| Crystal | Space group | Functional | Remark | Magnetization M [μB per atom] |
|---|---|---|---|---|
| HfVO4 | P2/c, #13 | r2SCANh | the magnetic order is undecided | 0.00 |
| Rb2AgCrCl6 | P-3m1 | DFT-r2SCAN | - | 0.00 |